[scalar-relativistic CCSD(T)] isolated Cl⁰–Ca⁰ atom pair, lowest electronic state found, head-on collision, by centre-of-mass energy (remark: not checked against measurements; less sure, as one determinant describes the pair poorly): distance of closest approach (at 1000 eV) = 0.4585 Å
[ωB97M-V/SMD//B3LYP-D4 with 12 explicit outer waters] [CoF(OH)(H₂O)₄]+ in aqueous media, octahedral, singlet: total intrinsic atomic orbital charge on the outer waters = 0.38 e
[GGA-PBEsol] iridium [Fm3̄m], Sc on Ir's site at the 1/2⟨110⟩ 60° dislocation, Burgers vector 1/2⟨110⟩, line along ⟨110⟩, glide plane (111), one defect per 8.1 Å of line: distance from Sc to its nearest atom (at the core) = 2.65 Å, Löwdin charge of Sc (at the core) = 0.22 e, distance of its best site from the core's centre = 4.2 Å, excess Voronoi volume of its best site in the clean core = 8.2 %
[transition-state theory on r2SCAN+rVV10] hydrogenated amorphous silicon carbonitride (SiCN:H) with 39% H (modelled as Si36N22C28H54), one HF molecule, at one cell's bottleneck, centred 2.38 Å from the nearest atom of the undisturbed glass, closest contact H to H 1.96 Å (remark: not checked against measurements; the glass is a bond-switching model; may hold only below about 10^-1 Pa; for the intact gas, which may also react with the glass; the barrier is only a lower bound for its path; the top is approximate, as no saddle converged; uncertain by an order of magnitude or more; a real film may be far more permeable): log10 of the permeability in mol/(m s Pa) (that cell's, dilute gas, 25 °C) = -9.5